Simulation summary

Calculations on monoclinic V6C5 (No. 12) with PBEsol yield a DOS within ~0.4 eV of EF of 0.469 states/eV per atom, a shear modulus (VRH average) of 189.6 GPa, a modulus of elasticity (Hill average) of 455.9 GPa, a Voigt-Reuss-Hill Poisson ratio ν_VRH of 0.203, a polycrystalline P-wave velocity of 9.348 km/s and a transverse wave speed cT in a polycrystalline solid of 5.709 km/s. With PBEsol+DMFT, we obtain for NiO (R-3m) a maximum PM-phase persistent d-shell moment of 1.878 μ_B and a largest instantaneous d-shell moment m_inst of 1.908 μ_B. Calculations on TiMn2Pt (No. 123) with r²SCAN+rVV10 yield a DOS within ~0.4 eV of EF of 0.907 states/eV per atom and a max. atomic spin moment ms of 3.728 μ_B. Calculations on Sc6IrO12 (No. 148) with PBE0 yield a theoretical energy separation between the highest filled and lowest empty states of 2.836 eV and a max. atomic spin moment ms of 1.470 μ_B. With PBEsol, we obtain for a neutral zinc antisite on the calcium site (ZnCa) in CaZnSbH (No. 156) (36-atom cell, from the pure elements) a formation energy of 3.6 eV. Calculations on a neutral selenium antisite on the sulfur site (SeS) in BaLaCuS2Se (No. 63) (36-atom cell, from the pure elements) with HSE06 (remark: doubtful: it includes the strain energy of another functional's geometry) yield a formation energy of 0.2 eV. Calculations on the (010) facet of Ca3Ni2Sn4 (No. 12) (9.1 Å film) with r²SCAN yield an average nearest-neighbor distance of 2.690 Å, a geometric slab thickness excluding atomic radii of 7.391 Å and a minimum atomic pair distance r_min of 2.426 Å. With r²SCAN, we obtain for the (100) facet of CoPdP (No. 129) (8.9 Å film) a theoretical band gap Eg of 0.0 eV. With HSE06, we obtain for a neutral vacancy on the arsenic sublattice (VAs) (site 1 of 2) in Ga3NPAs (No. 156) (36-atom cell) a theoretical largest Eg near the Fermi energy of 0.274 eV, a theoretical energy separation between the highest filled and lowest empty states of 0.274 eV and a max. atomic spin moment ms of 0.207 μ_B. With TM, we obtain for a sheet of HfTaSSe3 (No. 6) (1 layer) a DOS within ~0.2 eV of EF of 0.360 states/eV per atom. With r²SCAN+rVV10, we obtain for the (001) surface of CrIr2 (Cmcm) (6.4 Å film) a work function φ of 5.3 eV. With PBEsol, we obtain for the (100) facet of Zr2AlSi2 (No. 71) (3.9 Å film) a DOS within ~0.2 eV of EF of 0.765 states/eV per atom. Calculations on Zr2TiNi (No. 99) with AM05 yield an atomic volume of 17 Å^3/atom. With PBEsol, we obtain for TiSb2P2 (No. 38) a transverse wave speed cT in a polycrystalline solid of 2.545 km/s and an elastic Debye temperature θD of 307.3 K. With PBEsol, we obtain for the neutral carbon interstitial (C_i) in Ti6PtIn (No. 200) (32-atom cell) a DOS within ~0.4 eV of EF of 1.103 states/eV per atom. With r²SCAN, we obtain for substitutional aluminum (AlCo) in hcp cobalt (1 in 36) a substitutional energy of -0.5 eV.